Calculated properties

crystal & space group & system & functional & remark & result \\
\hline
Mg$_3$H$_4$Se$_5$ & P-3m1 & at p = 4 GPa & LDA & - & calculated minimum direct band gap 2.124 eV \\
barium aluminum tantalate & P4/mmm & under +5.4% shear between [100] and [001] & r2SCAN & doubtful & directional harmonic mean hole mass ⟨1/m$_h$*⟩⁻¹ 1.533 m_e \\
Ge$_3$Si$_3$N$_8$ & R-3m & +2.4% strain along the [0001] axis, no transverse cell relaxation & PBEsol & - & nearest-neighbor distance averaged over all atoms 1.898 Å; minimum distance from Ge to its nearest neighbors 1.879 Å; longest Ge bond length in the first coordination shell 1.979 Å \\
ScYAl$_2$O$_6$ & P-3m1 & (11-20) plane strained biaxially by +1.6% & PBEsol & - & effective mass of electrons 0.42 m_e \\
NbWV$_2$S$_8$ & P-6m2 & ferromagnetically ordered & rSCAN & - & magnetization M 0.15 μ_B/atom \\
HgTiO3 & R-3c & +1% uniaxial strain along [1-100] & PBEsol & - & volume per atom 11.4 Å³ per atom \\
Ta$_2$Nb$_2$CN$_3$ & P-6m2 & (0001) plane strained biaxially by +1.6% & AM05 & doubtful & average DOS within approximately ±0.2 eV of the Fermi level 0.394 states/eV per atom \\
protactinium oxytribromide & C2/m & - & r2SCAN & doubtful & directional harmonic mean hole mass ⟨1/m$_h$*⟩⁻¹ 2.185 m_e \\
Rb$_2$Ca$_2$AsSb & P4mm & - & LDA & - & elastic tensor component C$_{33}$ 37.62 GPa; elastic tensor component C$_{44}$ 7.04 GPa; Poisson's ratio (Hill) 0.286; longitudinal sound speed in the polycrystalline material 3.288 km s⁻¹; transverse sound velocity v$_t$ of the polycrystalline aggregate 1.802 km s⁻¹; elastic-constant Debye temperature T$_D$ 182.2 K \\
Bi8Se3P & P3m1 & - & PBE+D3(BJ) & - & heat of formation -0.08 eV per atom \\
Ta$_5$Ge$_3$ & I4/mcm & - & PBEsol & - & average DOS within approximately ±0.4 eV of the Fermi level 0.374 states/eV per atom \\
AlBNP & P-6m2 & (0001) plane strained biaxially by -0.75% & PBE+D3(BJ) & - & strain energy 3.074 meV per atom; average in-plane normal stress (+ tensile, − compressive) -4.675 GPa \\